First-principles data

With r2SCAN on HSE06 geometries, we obtain for the Y$_{Hf}$–Ta$_{Hf}$ complex in monoclinic HfO$_2$ (charge +1, spin 1/2, about C1 symmetry, nucleus: Hf with 7 O at 2.03 to 2.29 Å, 2.14 Å from the atom with the most spin) (remark: the isotropic part lacks core polarization) a ¹⁷⁷Hf isotropic hyperfine parameter a$_{iso}$ of -16.6 MHz and a ¹⁷⁷Hf anisotropic hyperfine parameter b (A∥ = a + 2b) of -0.68 MHz.